Calculated properties

When ScGa2AlO6 [C2/m] is calculated with HSE06, the average of the 5 shortest interatomic distances from the Ga site is 1.987 Å.